Relaxed structures from a DFT study of O on S's site near the interface of amorphous HfO2 on monolayer MoS2

They can include metastable forms and reference structures, such as a clean host or a free molecule. Learned potentials proposed many of the starting structures, and made any amorphous part.

A periodic cell (H8Hf46Mo16O97S31), relaxed in r2SCAN+rVV10:
198
Lattice="12.6898 0 0 0 10.9897 0 0 0 19.6023" pbc="T T T"
S 4.479 1.399 1.387
S 1.333 1.38 1.532
S 7.652 1.382 1.501
S 6.056 4.139 1.51
S 9.27 4.126 1.528
S 12.445 4.13 1.536
S 1.344 6.887 1.537
S 7.653 6.891 1.514
S 10.855 6.873 1.507
S 12.454 9.643 1.512
S 2.917 9.66 1.52
S 6.08 9.659 1.537
S 9.265 9.659 1.533
S 10.857 1.396 1.559
S 2.916 4.139 1.551
S 4.473 6.905 1.555
Mo 6.013 0.523 3.037
Mo 4.498 3.153 3.044
Mo 2.971 0.518 3.05
Mo 9.235 0.486 3.084
Mo 12.447 0.462 3.1
Mo 1.339 3.21 3.105
Mo 7.652 3.221 3.056
Mo 10.852 3.231 3.107
Mo 2.923 5.966 3.111
Mo 6.071 5.97 3.078
Mo 9.246 5.973 3.063
Mo 12.444 5.97 3.084
Mo 1.345 8.727 3.081
Mo 4.499 8.743 3.092
Mo 7.657 8.727 3.072
Mo 10.865 8.712 3.054
O 4.498 1.396 4.118
S 1.37 1.37 4.639
S 7.599 1.402 4.625
S 6.058 4.102 4.617
S 9.232 4.147 4.631
S 7.661 6.894 4.625
S 10.83 6.882 4.609
S 9.261 9.61 4.59
S 12.448 9.608 4.623
S 2.937 9.69 4.641
S 6.068 9.695 4.639
S 10.822 1.384 4.653
S 2.962 4.089 4.656
S 12.444 4.151 4.654
S 1.341 6.892 4.656
S 4.512 6.901 4.652
H 9.009 10.12 6.687
H 11.231 7.44 7.01
O 2.485 2.041 7.221
H 9.017 3.41 7.154
O 12.06 2.579 7.331
O 11.892 10.668 7.268
H 6.287 5.431 7.428
O 12.121 7.519 7.374
O 9.142 10.8 7.358
O 6.7 6.305 7.548
Hf 10.719 1.202 7.55
O 1.585 4.767 7.604
O 3.634 6.626 7.621
O 5.323 3.884 7.786
O 4.302 9.795 7.816
O 8.944 2.814 7.92
O 1.897 9.781 7.96
Hf 3.093 0.519 8.31
O 5.163 1.093 8.252
Hf 1.036 2.856 8.336
Hf 3.588 4.733 8.264
O 11.01 4.989 8.342
Hf 12.652 9.293 8.408
O 7.559 8.978 8.475
Hf 0.095 5.822 8.564
Hf 3.248 8.223 8.634
Hf 6.582 2.592 8.652
Hf 5.973 10.213 8.843
O 1.29 7.513 9.057
O 7.493 0.678 9.248
O 1.03 1.113 9.293
Hf 7.197 7.044 9.259
O 10.465 0.717 9.447
O 9.108 6.434 9.422
O 10.699 8.85 9.411
Hf 9.094 10.063 9.407
O 2.973 3.201 9.575
O 7.469 4.408 9.556
Hf 9.601 4.402 9.61
O 5.29 8.087 9.573
O 0.586 4.261 9.901
O 3.694 5.56 10.148
O 3.16 0.18 10.315
O 12.185 6.548 10.443
O 0.437 9.705 10.36
O 5.942 2.542 10.517
O 11.119 3.193 10.578
O 3.051 8.293 10.765
O 8.435 8.542 10.849
O 5.784 10.576 10.777
Hf 10.209 7.355 10.94
O 8.554 2.656 11.011
O 6.496 6.229 11.094
Hf 1.159 0.524 11.188
Hf 0.874 7.934 11.176
Hf 10.307 1.572 11.323
Hf 4.613 6.97 11.301
O 8.872 10.935 11.316
Hf 7.098 1.068 11.424
Hf 2.931 4.002 11.434
O 10.252 5.341 11.381
Hf 6.841 4.167 11.552
Hf 12.196 4.677 11.633
Hf 4.031 10.191 11.853
O 1.508 5.445 11.96
O 1.785 2.307 12.087
O 11.639 8.267 12.129
O 12.045 0.763 12.203
O 4.877 4.267 12.271
O 5.236 8.607 12.484
O 2.069 10.25 12.49
Hf 8.262 9.305 12.762
O 4.537 0.628 13.049
O 6.856 2.443 13.037
O 8.196 4.688 13.03
O 9.282 7.4 12.989
O 1.509 7.893 13.036
O 3.759 6.56 13.145
O 7.136 10.887 13.181
O 9.81 1.7 13.304
O 12.311 3.585 13.367
O 9.958 9.84 13.524
O 12.2 6.159 13.649
O 2.784 4.033 13.675
Hf 1.792 6.081 13.989
Hf 11.186 0.363 14.142
Hf 1.329 2.602 14.137
Hf 11.065 7.948 14.061
O 6.029 5.966 14.193
Hf 8.542 3.028 14.28
Hf 5.036 7.763 14.334
Hf 5.902 0.898 14.446
Hf 4.644 4.48 14.437
Hf 8.064 6.296 14.391
O 7.197 8.329 14.394
Hf 1.61 9.462 14.383
O 12.26 9.594 14.557
O 1.716 0.548 14.667
O 3.564 9.109 14.837
O 4.795 2.517 15.128
O 10.006 6.18 15.133
Hf 11.575 4.789 15.17
O 12.453 1.768 15.349
O 0.945 4.572 15.321
O 1.378 7.542 15.381
O 7.533 1.8 15.534
O 10.194 3.281 15.463
O 7.822 4.54 15.511
O 3.442 5.831 15.476
O 5.718 10.31 15.663
O 10.191 0.546 15.816
O 9.929 8.725 15.88
O 2.274 2.604 16.105
O 11.998 6.566 16.404
O 5.256 7.81 16.364
O 7.862 6.942 16.474
O 5.299 4.516 16.6
Hf 7.096 8.907 16.584
O 1.65 9.685 16.645
Hf 1.288 0.729 16.715
Hf 3.906 9.524 16.845
Hf 11.234 2.102 17.038
Hf 4.243 2.472 17.092
Hf 10.179 7.122 17.106
O 11.842 4.101 17.159
Hf 0.833 7.742 17.245
O 8.088 10.541 17.169
O 3.352 0.541 17.295
Hf 1.236 3.997 17.289
Hf 7.209 5.082 17.327
O 12.082 0.134 17.413
Hf 3.815 6.002 17.444
Hf 10.269 10.195 17.358
Hf 7.759 1.568 17.502
O 1.635 5.936 17.849
O 3.077 7.927 17.803
O 5.812 1.577 17.908
O 11.614 8.475 17.935
O 0.555 2.227 18.012
O 3.261 4.01 18.05
O 7.83 3.45 18.15
O 5.664 9.454 18.138
O 9.757 1.292 18.197
O 9.181 5.669 18.227
O 8.96 8.517 18.254
O 5.684 6.116 18.513
H 5.858 10.329 18.509
H 9.557 4.879 18.632
H 5.847 6.937 18.993
H 8.835 8.341 19.191

A periodic cell (H8Hf46Mo16O97S31), relaxed in HSE06+D3(BJ):
198
Lattice="12.6898 0 0 0 10.9897 0 0 0 19.6023" pbc="T T T"
S 4.416 1.378 1.41
S 7.587 1.362 1.535
S 5.992 4.117 1.534
S 7.589 6.876 1.544
S 10.784 6.859 1.539
S 2.848 9.645 1.536
S 12.379 9.626 1.537
S 1.265 1.359 1.551
S 10.786 1.377 1.589
S 2.85 4.115 1.561
S 9.202 4.113 1.557
S 12.372 4.112 1.557
S 1.273 6.869 1.55
S 4.411 6.885 1.565
S 6.014 9.643 1.557
S 9.191 9.638 1.571
Mo 2.906 0.5 3.049
Mo 5.943 0.504 3.044
Mo 4.429 3.131 3.042
Mo 12.382 0.444 3.103
Mo 9.168 0.466 3.097
Mo 1.271 3.192 3.098
Mo 7.585 3.203 3.065
Mo 10.785 3.215 3.111
Mo 2.855 5.947 3.096
Mo 6.002 5.951 3.078
Mo 9.179 5.957 3.074
Mo 12.377 5.952 3.084
Mo 1.275 8.71 3.076
Mo 4.429 8.724 3.085
Mo 7.586 8.709 3.082
Mo 10.796 8.695 3.067
O 4.429 1.377 4.106
S 1.308 1.356 4.618
S 7.531 1.384 4.612
S 10.763 1.368 4.637
S 2.89 4.075 4.622
S 5.985 4.084 4.597
S 9.165 4.129 4.618
S 12.383 4.134 4.632
S 1.278 6.873 4.625
S 4.437 6.881 4.623
S 7.587 6.873 4.612
S 10.769 6.864 4.6
S 9.189 9.591 4.586
S 12.385 9.591 4.606
S 2.866 9.667 4.614
S 5.992 9.673 4.619
H 9.032 10.128 6.681
H 11.269 7.442 6.964
H 9.023 3.411 7.141
O 2.485 2.04 7.22
O 12.065 2.579 7.333
O 11.896 10.673 7.262
O 12.142 7.528 7.355
O 9.154 10.798 7.357
Hf 10.728 1.204 7.547
H 6.301 5.44 7.458
O 1.598 4.776 7.615
O 6.73 6.304 7.563
O 3.634 6.632 7.649
O 5.33 3.9 7.81
O 4.305 9.81 7.824
O 8.958 2.822 7.905
O 1.901 9.792 7.953
Hf 3.092 0.528 8.31
O 5.17 1.102 8.256
Hf 1.044 2.866 8.331
Hf 3.596 4.743 8.293
O 11.01 5.021 8.335
Hf 12.656 9.301 8.4
O 7.562 8.997 8.487
Hf 0.1 5.834 8.564
Hf 3.246 8.242 8.63
Hf 6.587 2.602 8.663
Hf 5.976 10.233 8.845
O 1.285 7.535 9.056
O 7.498 0.684 9.253
O 1.055 1.129 9.298
Hf 7.207 7.068 9.264
O 10.468 0.722 9.443
O 9.106 6.437 9.438
O 10.708 8.85 9.405
Hf 9.106 10.068 9.407
O 2.962 3.221 9.588
O 7.496 4.381 9.569
Hf 9.62 4.414 9.605
O 5.299 8.097 9.571
O 0.553 4.266 9.878
O 3.72 5.544 10.181
O 3.17 0.18 10.317
O 0.442 9.722 10.352
O 5.959 2.544 10.529
O 12.212 6.555 10.45
O 11.111 3.2 10.586
O 3.059 8.294 10.748
O 5.794 10.578 10.778
Hf 10.228 7.357 10.935
O 8.46 8.546 10.854
O 8.561 2.644 11.036
O 6.495 6.223 11.077
Hf 1.179 0.531 11.187
Hf 0.882 7.96 11.173
Hf 10.315 1.573 11.324
Hf 4.623 6.989 11.29
O 8.884 10.935 11.315
Hf 7.112 1.068 11.429
O 10.275 5.351 11.373
Hf 2.976 3.989 11.465
Hf 6.864 4.161 11.562
Hf 12.214 4.678 11.629
Hf 4.047 10.207 11.858
O 1.528 5.401 11.968
O 1.815 2.3 12.099
O 11.654 8.269 12.123
O 12.06 0.774 12.195
O 4.912 4.238 12.301
O 5.225 8.608 12.489
O 2.082 10.244 12.481
Hf 8.29 9.309 12.765
O 4.567 0.639 13.044
O 6.884 2.435 13.049
O 8.212 4.69 13.043
O 9.302 7.408 12.993
O 1.538 7.882 13.023
O 3.786 6.54 13.136
O 7.151 10.88 13.177
O 9.835 1.702 13.305
O 12.337 3.591 13.365
O 9.981 9.842 13.525
O 2.812 4.027 13.688
O 12.223 6.164 13.657
Hf 1.811 6.075 13.981
Hf 11.213 0.367 14.133
Hf 1.348 2.603 14.138
Hf 11.084 7.956 14.052
O 6.054 5.969 14.201
Hf 8.57 3.032 14.284
Hf 5.046 7.752 14.33
Hf 5.929 0.908 14.441
Hf 4.669 4.484 14.446
Hf 8.088 6.302 14.404
O 7.211 8.328 14.389
Hf 1.629 9.454 14.376
O 12.286 9.6 14.529
O 1.729 0.54 14.664
O 3.583 9.104 14.833
O 4.823 2.518 15.14
O 10.037 6.196 15.137
Hf 11.603 4.795 15.173
O 12.477 1.766 15.342
O 0.969 4.564 15.318
O 1.376 7.54 15.367
O 7.559 1.803 15.536
O 10.222 3.288 15.454
O 7.854 4.551 15.519
O 3.466 5.844 15.47
O 5.735 10.317 15.657
O 10.223 0.545 15.809
O 9.999 8.72 15.879
O 2.293 2.593 16.102
O 12.027 6.527 16.444
O 5.267 7.822 16.359
O 7.88 6.963 16.485
O 5.319 4.527 16.598
Hf 7.088 8.922 16.573
O 1.676 9.678 16.635
Hf 1.313 0.723 16.708
Hf 3.916 9.514 16.84
Hf 11.263 2.092 17.03
Hf 4.263 2.457 17.095
Hf 10.221 7.128 17.117
O 11.872 4.077 17.153
Hf 0.865 7.726 17.242
O 8.113 10.529 17.163
O 3.369 0.535 17.295
Hf 1.258 3.984 17.285
Hf 7.234 5.087 17.331
Hf 10.303 10.194 17.346
O 12.108 0.135 17.409
Hf 3.833 5.989 17.444
Hf 7.783 1.562 17.501
O 1.672 5.92 17.848
O 3.09 7.918 17.798
O 5.835 1.57 17.91
O 11.673 8.468 17.93
O 0.586 2.215 18.005
O 3.283 3.996 18.04
O 7.842 3.446 18.139
O 5.671 9.476 18.131
O 9.777 1.287 18.183
O 9.204 5.668 18.224
O 9.052 8.534 18.275
O 5.696 6.099 18.521
H 5.852 10.36 18.475
H 9.575 4.881 18.627
H 5.861 6.881 19.05
H 8.961 8.415 19.221

A periodic cell (H8Hf46Mo16O97S31, charge +1, net moment 1 μB), relaxed in HSE06+D3(BJ):
198
Lattice="12.6898 0 0 0 10.9897 0 0 0 19.6023" pbc="T T T"
S 4.425 1.345 1.415
S 7.595 1.335 1.543
S 5.999 4.091 1.543
S 10.793 6.832 1.549
S 1.276 1.328 1.564
S 10.791 1.349 1.593
S 2.86 4.082 1.577
S 9.206 4.088 1.56
S 12.381 4.084 1.565
S 1.282 6.834 1.572
S 4.421 6.849 1.583
S 7.597 6.847 1.554
S 2.856 9.608 1.558
S 6.021 9.607 1.57
S 9.199 9.607 1.583
S 12.388 9.592 1.551
Mo 5.953 0.473 3.05
Mo 9.175 0.44 3.101
Mo 12.386 0.417 3.108
Mo 2.916 0.469 3.064
Mo 4.439 3.097 3.052
Mo 1.277 3.159 3.109
Mo 7.593 3.176 3.069
Mo 10.789 3.188 3.111
Mo 2.864 5.91 3.114
Mo 6.014 5.92 3.089
Mo 9.187 5.93 3.08
Mo 12.379 5.921 3.095
Mo 1.281 8.674 3.093
Mo 4.437 8.687 3.101
Mo 7.594 8.68 3.092
Mo 10.803 8.668 3.078
O 4.439 1.345 4.101
S 1.312 1.326 4.622
S 10.769 1.346 4.634
S 7.543 1.356 4.612
S 2.897 4.036 4.629
S 5.998 4.053 4.602
S 9.175 4.102 4.62
S 12.382 4.101 4.636
S 1.28 6.836 4.634
S 4.451 6.843 4.636
S 7.6 6.844 4.62
S 10.773 6.835 4.608
S 2.875 9.632 4.621
S 6.004 9.643 4.625
S 9.198 9.569 4.593
S 12.387 9.568 4.613
H 9.057 10.127 6.698
H 11.197 7.443 7.067
O 2.469 2.033 7.189
H 9.052 3.421 7.15
O 11.883 10.668 7.238
O 12.07 2.578 7.299
O 12.112 7.533 7.346
O 9.149 10.822 7.351
H 6.306 5.449 7.464
O 6.736 6.315 7.546
Hf 10.732 1.209 7.571
O 1.597 4.784 7.595
O 3.627 6.647 7.626
O 5.327 3.913 7.794
O 4.301 9.821 7.81
O 8.976 2.82 7.903
O 1.895 9.8 7.933
O 5.164 1.112 8.246
Hf 3.087 0.535 8.302
Hf 1.042 2.874 8.317
Hf 3.596 4.758 8.288
O 11.005 5.027 8.323
Hf 12.65 9.306 8.396
O 7.561 9.009 8.478
Hf 0.097 5.839 8.56
Hf 3.242 8.253 8.62
Hf 6.579 2.61 8.664
Hf 5.971 10.243 8.842
O 1.278 7.547 9.037
O 7.494 0.696 9.248
O 1.046 1.139 9.285
Hf 7.205 7.08 9.258
O 9.102 6.445 9.432
O 10.701 8.855 9.393
Hf 9.101 10.076 9.412
O 10.483 0.716 9.456
O 2.956 3.227 9.566
O 7.495 4.385 9.558
Hf 9.618 4.422 9.603
O 5.294 8.107 9.56
O 0.548 4.273 9.862
O 3.717 5.551 10.17
O 3.162 0.185 10.307
O 0.437 9.731 10.341
O 12.211 6.563 10.444
O 5.95 2.555 10.527
O 11.109 3.205 10.579
O 3.053 8.299 10.737
O 8.456 8.556 10.848
O 5.788 10.589 10.773
Hf 10.225 7.364 10.933
O 8.556 2.654 11.036
O 6.49 6.232 11.066
Hf 1.17 0.54 11.179
Hf 0.878 7.97 11.166
Hf 10.311 1.584 11.332
Hf 4.618 6.998 11.284
O 8.879 10.946 11.314
Hf 7.105 1.079 11.429
O 10.274 5.358 11.368
Hf 2.974 3.991 11.457
Hf 6.862 4.173 11.558
Hf 12.214 4.683 11.624
Hf 4.042 10.219 11.854
O 1.528 5.402 11.957
O 1.811 2.309 12.088
O 11.651 8.279 12.117
O 12.057 0.782 12.199
O 4.909 4.251 12.294
O 5.217 8.617 12.481
O 2.075 10.254 12.473
Hf 8.289 9.32 12.762
O 4.563 0.654 13.036
O 6.879 2.446 13.047
O 8.206 4.702 13.043
O 9.298 7.419 12.989
O 1.534 7.889 13.015
O 3.784 6.549 13.132
O 7.145 10.89 13.174
O 9.831 1.712 13.31
O 12.333 3.596 13.36
O 9.979 9.851 13.527
O 12.22 6.169 13.646
O 2.811 4.032 13.679
Hf 1.808 6.081 13.972
Hf 11.084 7.965 14.047
Hf 11.21 0.374 14.136
Hf 1.346 2.61 14.133
O 6.051 5.978 14.203
Hf 8.567 3.044 14.283
Hf 5.042 7.761 14.323
Hf 5.923 0.922 14.434
Hf 4.666 4.492 14.439
Hf 8.085 6.313 14.402
O 7.207 8.341 14.386
Hf 1.628 9.463 14.369
O 12.284 9.607 14.53
O 1.727 0.549 14.662
O 3.583 9.119 14.827
O 4.823 2.531 15.143
O 10.033 6.207 15.134
Hf 11.601 4.803 15.165
O 12.477 1.775 15.346
O 0.967 4.57 15.311
O 1.384 7.548 15.359
O 7.554 1.814 15.534
O 10.219 3.299 15.456
O 7.854 4.564 15.524
O 3.462 5.844 15.468
O 5.734 10.337 15.662
O 10.22 0.558 15.816
O 9.996 8.734 15.884
O 2.294 2.602 16.102
O 12.027 6.542 16.428
O 5.265 7.836 16.355
O 7.877 6.98 16.489
O 5.317 4.537 16.61
Hf 7.085 8.941 16.559
O 1.677 9.687 16.632
Hf 1.312 0.732 16.706
Hf 3.913 9.524 16.835
Hf 11.261 2.104 17.029
Hf 4.263 2.466 17.097
Hf 10.222 7.136 17.111
O 11.871 4.09 17.153
Hf 0.866 7.734 17.231
O 8.112 10.54 17.18
O 3.367 0.545 17.302
Hf 1.256 3.994 17.279
Hf 7.227 5.104 17.329
Hf 10.303 10.203 17.346
O 12.106 0.146 17.419
Hf 3.83 5.995 17.438
Hf 7.783 1.578 17.495
O 3.092 7.927 17.803
O 5.837 1.58 17.924
O 1.669 5.929 17.852
O 11.68 8.47 17.936
O 0.587 2.227 18.012
O 3.281 4.004 18.052
O 5.672 9.486 18.137
O 9.774 1.308 18.195
O 7.831 3.463 18.151
O 9.207 5.681 18.233
O 9.067 8.542 18.288
O 5.691 6.141 18.533
H 5.855 10.381 18.451
H 9.583 4.867 18.575
H 5.851 7.003 18.924
H 8.987 8.389 19.229
